Calculated properties

| Compound | Case | Theory | Remark | Result |
|---|---|---|---|---|
| a-SiO₂ terminated by OH at an areal density of 4.1 nm⁻² | band of the torsion of OH bonded to Si (the lower in wavenumber of 2 such; one mode per cell) at the reacting site after the step O-H* + SiMe3(NMe2) → O-SiMe2(NMe2)* + CH4, 1.5 nm² per periodic cell | rev-vdW-DF2 | not checked against measurements; one small patch, and a learned potential made the glass; the product may have lower forms | infrared intensity I_⊥ (per cell, field perpendicular to the surface plane) 0.0 km/mol |
| otherwise H-covered Si(111) | band of the Si-H stretch of SiH bonded to three Si (2 modes per cell) at the reacting site before the step SiH2Cl2(g) → SiHCl2* + H* (at two neighbouring top atoms (bare Si and bare Si)), 1.2 nm² cell | r²SCAN+rVV10 | not checked against measurements; this method's intensities are noisy on Si and Ge, and weak ones by twofold or more | infrared intensity I_⊥ (per cell, field perpendicular to the surface plane) 27 km/mol |
| β-Si3N4(0001) with 6.0 NH2 and 6.0 NH per nm² | band of the bend of NH bonded to two Si (the lower in wavenumber of 2 such; 2 modes per cell) at the reacting site before the step N-H* + MoCl5 → N-MoCl4* + HCl, 1.5 nm² cell | GGA-PBEsol | not checked against measurements; rough, from few k-points | infrared intensity per cell, sum of the two in-plane polarizations 240 km/mol |